First-principles data

BiDy3Cs4S8 (space group R-3m) by Meep, on r2SCAN with the gap of HSE06 => polarization extinction ratio (PER) of the wire grid at 193 nm 35.6 dB, wire-grid transmittance T at λ = 193 nm 29 %
SrLi2GeS4 (space group I-42m) by Meep, on r2SCAN with the gap of HSE06 => polarization extinction ratio (PER) of the wire grid at 193 nm 41.0 dB, wire-grid transmittance T at λ = 193 nm 15 %
AlBiCl6 (space group R3) by Meep, on r2SCAN with the gap of HSE06 => polarization extinction ratio (PER) of the wire grid at 193 nm 29.1 dB, wire-grid transmittance T at λ = 193 nm 29 %
Hf3CN (space group Fddd) by Meep, on r2SCAN => polarization extinction ratio (PER) of the wire grid at 193 nm 33.7 dB, wire-grid transmittance T at λ = 193 nm 26 %